DFT results

Compound & Symmetry & Case & Method & Remark & Result \\
\hline
gas-phase dissociation Sn(OMe)4 → Sn(OMe)3 + OCH3 & - & - & B2GP-PLYP-D3(BJ)//ωB97X-D3(BJ) & not checked against measurements & bond dissociation energy at 0 K 3.11 eV \\
Ru$_2$Al$_3$ & I4/mmm & Al–vacancy pair on the Ru sublattice & r²SCAN + transition-state theory with r²SCAN vibrations & this method missed its lab check on diffusion in compounds; uses lower magnetic states in which it wasn't relaxed & log10 of the defect's own diffusion coefficient in cm²/s at 300 °C (along c) -29.6 \\
single gas-phase pair of neutral Ni and Br atoms & - & ΔE = E$_{pair}$ − ΣE_atom, lowest electronic state identified & scalar-relativistic LDA & not checked against measurements & interaction energy (0.25 Å apart) 9997.0 eV; interaction energy (0.3 Å apart) 6603.4 eV; interaction energy (0.35 Å apart) 4370.8 eV; interaction energy (0.4 Å apart) 2986.5 eV; interaction energy (0.45 Å apart) 2125.2 eV; interaction energy (0.5 Å apart) 1554.2 eV \\
clean TiN (100) facet & - & reaction AlMe2(OiPr) → AlMe(OiPr)* + Me* (AlMe2(OiPr) = isopropoxodimethylaluminium), 1.16 nm² periodic slab model & r²SCAN+rVV10 & - & Al-C distance at the transition state (a bond that the reaction breaks) 3.45 Å; lower bound on the transition state's imaginary frequency 187 cm-1 \\
gaseous InMe(OSiMe3) & - & name: methyl(trimethylsiloxo)indium & ωB97X-D3(BJ) & - & Hirshfeld charge on the In atom 0.48 e; Hirshfeld charge on the methyl ligand -0.12 e; Hirshfeld charge on the trimethylsiloxo ligand -0.36 e; Hirshfeld spin population on the In atom 0.64; Hirshfeld spin population on the methyl ligand 0.25; Hirshfeld spin population on the trimethylsiloxo ligand 0.11 \\
Si(111) with one Cl on each top Si atom & - & etch step H(g) → H (on its neighbour Si), with none of the surface's bonds parted (the first reaction of H• near the Si-Si back bond of (*Si)3SiCl), in-plane supercell area: 1.15 nm2 & r²SCAN+rVV10 & - & zero-point correction to the adsorption energy before reaction 0.03 eV; zero-point correction to the reaction energy (from the separated reactants to the product) 0.13 eV \\
dissociative electron ionization of gaseous NiPr to CH$_3$, rearranged CH$_3$CHN⁺ and 2e⁻ & - & parent molecule: isopropylnitrene & r²SCAN-D4//ωB97X-D3(BJ) & not checked against measurements & thermochemical threshold energy at 0 K 7.35 eV \\
initially bare wurtzite ZnO(10-10), after replacing 1.5 O per nm² by 2 Br each & - & 1.34 nm² cell & r²SCAN+rVV10 & - & highest occupied level of the slab (relative to vacuum) -6.41 eV; lowest unoccupied level of the slab (relative to vacuum) -5.07 eV \\
CO$_2$* → CO* + O* on the Si-terminated Mo$_5$Si$_3$(110) surface & - & - & RPBE//rev-vdW-DF2 & the reactant is unbound in this method, so this means little & activation barrier from the adsorbed reactant 0.41 eV \\
unsupported 8-cation-layer slab model of the (110) surface of cubic fluorite CeO$_2$ (Fm-3m) & - & with 1 adsorbed NH$_3$ per face in a 42 Å² surface unit cell & r²SCAN+rVV10 & not checked against measurements & mean cation Bader charge in cation layer 1 (counted from the surface, mean of both faces) 2.32 e; mean cation Bader charge in cation layer 2 (counted from the surface, mean of both faces) 2.38 e; mean cation Bader charge in cation layer 3 (counted from the surface, mean of both faces) 2.38 e; mean cation Bader charge in cation layer 4 (counted from the surface, mean of both faces) 2.38 e \\
IrO$_2$Br⁻ formation by electron attachment to gas-phase IrO$_2$Br$_2$ with loss of a neutral bromine atom & - & - & B2GP-PLYP-D3(BJ)//ωB97X-D3(BJ) & not checked against measurements; spin-contaminated & thermochemical threshold energy at 0 K -1.79 eV \\
reaction Si$_3$H$_8$(a) → SiH$_3$SiHSiH$_3$(a) + H(a) on IrSi(011), Si termination, b < a < c axis convention & - & - & harmonic transition-state theory on RPBE//rev-vdW-DF2 & it probably has a faster way to split; no saddle was found on the path & log10 of the reaction probability per collision from the gas (300 °C) -7.6 \\